First-principles data

* Ti₂Fe₂Ir₂ZnAl [P4̄m2]: DFT-r2SCAN second-order elastic constant C11 352 GPa, second-order elastic constant C12 79.2 GPa, second-order elastic constant C13 136 GPa, second-order elastic constant C33 313 GPa, second-order elastic constant C44 119 GPa, second-order elastic constant C66 40.4 GPa
* Ni₁₂InSb₃ [P4/mmm]: DFT-r2SCAN worst-axis ρ0λ 31.7 ×10⁻¹⁶ Ω m²
* MgCuAu₆ [P4/mmm]: DFT-r2SCAN ΔHf -0.2 eV per atom
* gamma-Rh₂Zn₁₁: DFT-r2SCAN interband ε2 at 3 eV 19, interband ε2 at 5 eV 9.0
* Ba₂ZnAsN [P2₁/m]: r2SCAN+rVV10 second-order elastic constant C11 78.7 GPa, second-order elastic constant C12 28.2 GPa, second-order elastic constant C13 34.5 GPa, second-order elastic constant C22 108 GPa, second-order elastic constant C23 27.8 GPa, second-order elastic constant C33 77.6 GPa
* HfRhGa [P6̄2m]: DFT-r2SCAN R at λ = 450 nm 53 %, R at λ = 550 nm 51 %, R at λ = 633 nm 46 %, R at λ = 650 nm 45 %
* La₃FeAl₃Ge₂ [P6̄2m]: DFT-r2SCAN ΔHf -0.6 eV per atom
* HfNi₅Si [P4/mmm]: DFT-r2SCAN number of electrons in occupied 5d states per Hf atom 3.2, DOS-weighted average of E − EF over occupied Hf 5d states -3.49 eV, number of electrons in occupied 3d states per Ni atom 8.9, DOS-weighted average of E − EF over occupied Ni 3d states -2.51 eV, number of electrons in occupied 3p states per Si atom 3.2, DOS-weighted average of E − EF over occupied Si 3p states -4.69 eV
* Sc₃AsOS [P2₁/m]: DFT-r2SCAN small-sphere absorption in water over the 400–700 nm range 17 μm²/μm³, small-sphere absorption in water over the 700–1350 nm range 16 μm²/μm³
* DyRh₅Si₃ [P6₃/m]: DFT-r2SCAN N(EF) 0.36 per eV per atom
* Sc₂Pt₂Zn₃ [C2/m]: DFT-r2SCAN shortest Pt–Zn distance 2.57 Å, shortest Sc–Pt distance 2.78 Å
* MnZr2S4 [C2/m]: DFT-r2SCAN average atomic basin volume of manganese from Bader analysis 11.2 Å³, average atomic basin volume of zirconium from Bader analysis 13.1 Å³, average atomic basin volume of sulfur from Bader analysis 25.1 Å³
* K₃Pu₃GeS₈ [R3̄m]: r2SCAN+rVV10 saturation magnetization 0.37 T
* C₂₇H₃₃N₃O₅ [P1]: r2SCAN+SOC valence-band spin-splitting energy 0.00 meV, spin-orbit-induced spin splitting in the conduction band 0.00 meV
* TlCuPaSe₄ [P2₁/m]: r2SCAN+rVV10 volume 25 A^3/atom
* K₂PaU₂Se₆ [C2/m]: r2SCAN+rVV10 depth of the opposite-spin VBM below the overall VBM 2.15 eV, opposite-spin conduction band edge above the CBM 0.47 eV
* Ni₃Bi₂Se₂ [R3̄m]: DFT-r2SCAN number of electrons in occupied 4p states per Se atom 4.5, DOS-weighted average of E − EF over occupied Se 4p states -4.70 eV
* Ti3Ni20B6 [Fm-3m]: DFT-r2SCAN colour parameter L* 81, CIELAB a* 3, b* 1, chroma C* 3
* C₂₀H₂₈CoNa₂O₂₆ [P1̄]: r2SCAN+U+rVV10 second-order elastic constant C44 11.3 GPa, second-order elastic constant C55 2.7 GPa, second-order elastic constant C66 11.6 GPa, second-order elastic constant C14 0.4 GPa, second-order elastic constant C15 -0.2 GPa, second-order elastic constant C16 0.8 GPa
* La2HgO4 [C2/m]: DFT-r2SCAN number of electrons in occupied 2p states per O atom 4.8, oxygen 2p band centre (filled states only, valence band top at zero) -1.39 eV
* In₁₅SnO₂₄ [C2]: DFT-r2SCAN modulus of elasticity in shear 62.1 GPa, Young modulus 166 GPa, Poisson's coefficient ν 0.33, ρ_calc 7.01 g/cm³, K 167 GPa, AU 0.00
* NiTiO₃ [P1]: r2SCAN+U effective mass of electrons 17.00 m_0
* V₂P₅O₁₆ [P2/c]: r2SCAN+U calculated VBM–CBM gap 0.0 eV
* AgInZrTe₃ [P2₁/m]: r2SCAN+rVV10 ratio of bulk modulus to shear modulus 1.91, longitudinal sound velocity 2.89 km/s, vt 1.60 km/s, Debye sound velocity vD 1.78 km/s, Debye temperature θD 173 K, minimum lattice thermal conductivity 0.36 W/mK